Calculated properties

When the splitting of surface-bound SiCl2I2 into surface-bound SiCl2I and one iodine adatom on the molybdenum/silicon-terminated (110) face of tetragonal MoSi2 is calculated with RPBE//rev-vdW-DF2 (remark: the barrier may be too low, as DFT didn't follow the whole path), the energy barrier for the surface reaction from the adsorbed initial state is 0.25 eV and the Ea,app (from the gas-phase reactant) is -0.90 eV. When the etch step (*O)2Si(OH)2 + HF(g) + HF(g) → (*O)SiF(OH)2 + *OH + HF(g) (HF breaking the Si-O back bond, with a second HF as the proton's relay) on OH-terminated α-quartz SiO2(0001) (9.7 geminal silanols/nm²) (1.44 nm² cell) is calculated with ωB97M-V//r2SCAN+rVV10 (remark: not checked against measurements; a better way to the gas may need less), the energy of the desorbed gaseous product relative to its adsorbed state is 0.43 eV. We ran PBE0-D3(BJ)//ωB97X-D3(BJ) on the gas-phase dissociative ionization e⁻ + Nb(NtBu) → Nb + NtBu⁺ (rearranged) + 2 e⁻ (remark: not checked against measurements) and found that its thermochemical threshold Eth(0 K) is 11.01 eV. We ran PBE0-D3(BJ) on r2SCAN+rVV10 geometries on the reaction Si-CH3 + HF → Si-F + CH4 of one molecule with one Si-CH3 bond in p-OSG (SiCOH) with 2 CH3 per 3 Si (cell composition Si27C18O45H54) (at one 1.83 Å bond picked as typical, with the attacked Si bonded to 3 O and 1 C, and the leaving C to 3 H and 1 Si at angles of 110°, 110° and 112° to the bond) (remark: not checked against measurements; the glass is a bond-switching model) and found that its initial-state energy (molecule next to the bond) referenced to the free gas and the bare glass is -0.39 eV.